{"compound": "monoclinic HfO2", "space_group": "P2_1/c", "system": "Ba–Zr complex (Ba_Hf–Zr_Hf), charge -1, spin 1/2, about C1 symmetry, nucleus: Hf with 7 O at 2.04 to 2.21 Å, 2.16 Å from the atom with the most spin", "method": "PBEsol on HSE06 geometries", "remark": "this charge is never the stable one; the isotropic part lacks core polarization", "isotropic component of the ¹⁷⁷Hf hyperfine tensor [MHz]": -8.51, "¹⁷⁷Hf anisotropic hyperfine parameter b (A∥ = a + 2b) [MHz]": -0.40}